{"compound": "AgAs2In3Te2", "space_group": "P-4m2", "system": "temperature: 300", "method": "HSE06", "remark": "k-mesh untested", "lattice thermal conductivity in its best direction at 300 K by the Boltzmann equation in HSE06 [W/(m K)]": 3.53, "mean lattice thermal conductivity with one isotope of each element at 300 K by the Boltzmann equation in HSE06 [W/(m K)]": 2.97, "lattice thermal conductivity along a at 300 K by the Boltzmann equation in HSE06 [W/(m K)]": 3.53, "lattice thermal conductivity along b at 300 K by the Boltzmann equation in HSE06 [W/(m K)]": 3.53, "lattice thermal conductivity along c at 300 K by the Boltzmann equation in HSE06 [W/(m K)]": 1.83}
{"compound": "Ru3Al2B2 (ruthenium aluminum boride)", "space_group": "Cmmm", "method": "r2SCAN", "volume [Å³/atom]": 11.1}
{"compound": "RbSr2BiO5", "space_group": "Immm", "system": "(100) surface", "method": "r2SCAN", "surface energy [J/m2]": 0.74}
{"compound": "MgSnP2", "space_group": "I-42d", "method": "HSE06", "theoretical least direct gap [eV]": 2.11}
{"compound": "Na3GeTe3", "space_group": "P21/c", "method": "r2SCANh", "remark": "without LO-TO splitting", "highest zone-center phonon [cm-1]": 276}
{"compound": "intermetallic Hf3Ir(110) slab", "space_group": "I-42m", "method": "r2SCAN", "surface energy [J/m2]": 1.84}
{"compound": "Rb3Tl7Bi4", "space_group": "C2/m", "method": "Meep, on r2SCAN+rVV10", "wire-grid extinction ratio at 248 nm [dB]": 15.2, "wire-grid transmittance at 248 nm [%]": 42}
{"compound": "Cu2PbS4Si", "space_group": "P3221", "method": "HSE06+D3", "volume [Å³/atom]": 19.2}
{"compound": "Na2CuP (sodium copper phosphide)", "space_group": "Cmcm", "method": "a model fitted to full electron-phonon transport (PBEsol, on bands fitted to HSE06's)", "best power factor with electrons, as a mean over directions, by a model fitted to full matrix elements [μW/(cm K²)]": 7.1}
{"compound": "ClSSr", "space_group": "Cmce", "system": "wavelength: 355, thickness: 2000, diameter: 50, bias: 3, gap: HSE06, bands: semilocal", "method": "a photodiode's simulation (drift-diffusion, with HSE06's gap and AMSET on r2SCAN's bands)", "photodiode bandwidth [GHz]": 0.38, "quantum efficiency at 355 nm [%]": 66, "bandwidth-efficiency product [GHz]": 0.25, "saturation current density [A/cm²]": 60.6}
{"compound": "CaCu5-type LaNi5", "method": "r2SCAN", "mean linear thermal expansion at 300 K in the full quasi-harmonic approximation by r2SCAN [10⁻⁶/K]": 11.7, "share of the positive part of the expansion at 300 K that modes with a negative Grüneisen parameter cancel, by r2SCAN [%]": 0.00}
{"compound": "Ca7Ge3P2", "space_group": "Cmmm", "method": "r2SCAN", "formation energy [eV/atom]": -0.67}